First-principles data

With harmonic transition-state theory on RPBE//rev-vdW-DF2, we obtain for the dissociation step *Ru(CH2CHCHCH2)(CO)3 → *Ru(CH2CHCHCH2)(CO)2 + *CO on the (0001) facet of Ru a base-10 logarithm of the forward reaction rate constant in s⁻¹ at 200 °C of 7.0, a base-10 logarithm of the forward reaction rate constant in s⁻¹ at 300 °C of 8.3, a base-10 logarithm of the forward reaction rate constant in s⁻¹ at 400 °C of 9.1, a log10 of the reverse reaction rate per site in s⁻¹ at unit coverages and 300 °C of 4.0 and a log10 of the reaction probability per gas-surface collision at 300 °C of 0.0. Calculations on the reaction SiH4* → SiH3* + H* on Mo(110) precovered with 4.5 N(CH3)2 per nm² (1.12 nm² cell) with harmonic transition-state theory on rev-vdW-DF2 (remark: this method missed its lab check on clean surfaces' barriers; the layer rearranges into a higher form than its reference, and a lower one may exist; an adsorbed state may be short-lived; it may split as it lands) yield a base-10 logarithm of the forward reaction rate constant in s⁻¹ at 200 °C of 12.2, a base-10 logarithm of the forward reaction rate constant in s⁻¹ at 300 °C of 12.4 and a base-10 logarithm of the forward reaction rate constant in s⁻¹ at 400 °C of 12.5.